Calculated properties

low-density non-crystalline InGaZnO₄ (mass density 5.53 g/cm³), Ga atom (bonded to 4 O; 3.55 Å from the defect) at interstitial H (charge -1; as H on metal; nearest metals In at 1.8 Å, In at 2.1 Å, Zn at 2.9 Å, In at 3.4 Å and In at 3.5 Å)
functional: LAK on r2SCAN geometries
remark: such values missed their lab check; a learned potential made the glass; usually not the lowest form at this charge
⁷¹Ga quadrupolar coupling constant C_Q: -8.9 MHz